Computed values

NbPt8 (I4/mmm, #139), (001) face, 3.9 Å film
functional: r2SCAN+SOC
density of states within about 0.2 eV of the Fermi level: 0.819 states/eV per atom

Ba2MgAu6Si (R-3m), (11-20) surface, 13.5 Å film
functional: PBEsol
density of states within about 0.2 eV of the Fermi level: 0.397 states/eV per atom

Ti2CF2 MXene, two-dimensional (2D) nanosheet, 3 layers
functional: mBEEF
density of states within about 0.2 eV of the Fermi level: 0.357 states/eV per atom

TaMoNiAl (F-43m), (110) surface, 6.5 Å film
functional: r2SCAN+rVV10
density of states within about 0.2 eV of the Fermi level: 0.962 states/eV per atom